Calculated properties

We ran DFT (PBE) on scandium substituting for lanthanum in B2 LaHg (1 in 16) and found that its length of lattice vector a is 3.894 Å, its average distance from the dopant site to its 8 nearest neighbors is 3.207 Å and its atomic volume change ΔΩ/Ω0 is -1.528 %.

When a neutral hafnium vacancy defect (next to 5 S and 1 Se) in a sheet of ordered HfS1.5Se0.5 (36-atom cell) is calculated with r2SCAN meta-GGA, the vertical height h between the lowest and highest atoms is 3.147 Å, the average outward breathing displacement of the defect's nearest neighbours is -0.303 Å and the largest atomic shift in the host crystal is 2.116 Å.

We ran MACE-MPA-0+D3(BJ) (machine-learned potential) on AlIn2N3 (space group #36) and found that its atomic volume is 13.7 Å^3/atom.

When olivine LiMnAsO4 is calculated with r2SCAN meta-GGA (remark: not the ground state), the atomic volume is 11.5 Å^3/atom.

When GaVC2(11-20) (space group #160) (4.9 Å film) is calculated with DFT (PBEsol), the vacuum work function is 4.12 eV.

We ran PW91 on titanium substituting for vanadium in VMo3N4 (space group #164) (1 in 4) and found that its DOS near EF (about ±0.4 eV) is 0.433 states/eV per atom.

We ran DFT-LDA on K2Pb2PSb(11-20) (space group #156) (8.9 Å film) and found that its calculated direct band gap is 0.382 eV.

As measured, Si3N4 (Fd-3m) has a band gap of 5.05 eV (γ, spinel). We ran HSE06@PBE on gamma-Si3N4 (space group #227) and found that its calculated electronic band gap is 4.67 eV.

When InAl4 (space group I4/mmm) is calculated with PET-OMat-S (machine-learned potential), the atomic volume is 18.7 Å^3/atom.

We ran DFT (PBEsol) on Mo substituting for Sc in Sc2AgGeN4 (space group P-6m2) (1 in 8) and found that its DOS near EF (about ±0.4 eV) is 0.112 states/eV per atom.

We ran PBE+D3(BJ) on a 2D form of SnCuO2 (space group #99) (1 layer) (remark: doubtful) and found that its cleavage energy is 0.36 J/m².

When HgGa2Te4 (space group #121) is calculated with DFT (PBEsol), the elastic constant C44 is 17.58 GPa, the νH is 0.288, the longitudinal wave velocity of the polycrystalline aggregate is 2.906 km s⁻¹, the S-wave velocity of the polycrystalline material is 1.585 km s⁻¹ and the θD from the mean sound velocity is 167.5 K.

We ran DFT (PBEsol) on Al2Ni(11-20) (space group #164) (9.7 Å film) and found that its E_surf is 1.59 J/m².

When a neutral arsenic vacancy defect (next to 3 Al and 1 In) in Al3InPAs3 (space group #38) (32-atom cell, from the pure elements) is calculated with DFT-LDA (remark: doubtful: it includes the strain energy of another functional's geometry), the formation enthalpy is 3.60 eV.

When CoNiCu (space group #44) is calculated with DFT (PBEsol) (remark: doubtful: it includes the strain energy of another functional's geometry), the formation energy from the elements is 0.10 eV per atom.

We ran vdW-DF-cx on TaNbAsP(010) (space group #44) (6.8 Å film) and found that its vacuum work function is 4.80 eV.

When a 2D form of FeCoP2S6 (space group #5) (2 layers) is calculated with HSE06 hybrid DFT, the maximum local spin moment is 3.512 μB.

When Fe2Co (space group Fmmm) is calculated with DFT (PBE), the magnetization M is 2.28 μB/atom.

When the (11-20) surface of alpha-NiS (space group P63/mmc) (8.5 Å film) is calculated with DFT-LDA, the E_surf is 0.87 J/m².

When zinc blende Si0.5Ge0.5(110) (5.9 Å film, hydrogen-capped) is calculated with AM05, the E_vac − E_CBM is 2.99 eV.

We ran DFT (PBE) on a neutral oxygen vacancy defect (next to 1 Ga and 3 Sc) in ScInGa2O6 (space group #164) (30-atom cell, from the pure elements) (remark: doubtful: it includes the strain energy of another functional's geometry) and found that its formation enthalpy is 4.98 eV.

We ran WC on hcp Lu(11-20) (5.2 Å film) (remark: doubtful: it includes the strain energy of another functional's geometry) and found that its E_surf is 1.39 J/m².

Experimentally, TiO2 (rutile, P42/mnm) has a mean surface energy of 2.2 J/m² (calorimetry). When rutile TiO2(110) (space group #136) (9.7 Å film) is calculated with SevenNet-0+D3(BJ) (machine-learned potential), the E_surf is 1.06 J/m².

We ran PBE+D3(BJ) on a neutral tantalum vacancy defect in TaWS2Se2 (space group #156) (24-atom cell) and found that its average outward breathing displacement of the defect's nearest neighbours is 0.026 Å and its largest atomic shift in the host crystal is 0.138 Å.

We ran r2SCAN meta-GGA on ordered InP0.75As0.25 (space group #8) and found that its length of lattice vector a is 15.61 Å, its b-axis length is 4.204 Å, its cell parameter along the c axis is 7.277 Å, its ρ is 4.931 g/cc, its average nearest-neighbor distance is 2.567 Å and its β (conventional cell) is 117.8 deg.

We ran r2SCAN meta-GGA on the (100) surface of TaW2Mo2 (space group C2/m) (12.9 Å film) and found that its average nearest-neighbor distance is 2.660 Å, its film thickness (nucleus to nucleus) is 11.40 Å and its minimum interatomic distance is 2.599 Å.

When HfTi2MoN4 (space group #156) is calculated with optB88-vdW, the DOS near EF (about ±0.4 eV) is 0.534 states/eV per atom.

Experimentally, bulk Ga2O3 (β, C2/m) has a smallest direct gap of 4.9 eV (ARPES). When the (100) surface of beta-Ga2O3 (space group C2/m) (6.0 Å film) is calculated with PBEsol+D3(BJ), the calculated direct band gap is 2.187 eV.

When cobalt substituting for titanium (site 2 of 2) in Ti2NbVO8 (space group #1) (1 in 6) is calculated with DFT-LDA, the length of lattice vector a is 3.762 Å, the b-axis length is 6.399 Å, the cell parameter along the c axis is 6.414 Å, the average distance from the dopant site to its 6 nearest neighbors is 2.018 Å and the atomic volume change ΔΩ/Ω0 is -0.562 %.

We ran DFT-LDA on lead substituting for indium in ScInAl2N4 (space group #82) (1 in 4) (remark: doubtful: it includes the strain energy of another functional's geometry) and found that its substitutional energy is 2.39 eV.

We ran RPBE on neutral antisite germanium on the tellurium sublattice in a sheet of GaGeTe (24-atom cell) (remark: doubtful) and found that its E_vac − E_CBM is 4.40 eV.

When a 2D form of VS2 (space group #164) (2 layers) is calculated with DFT-LDA, the vacuum work function is 5.78 eV.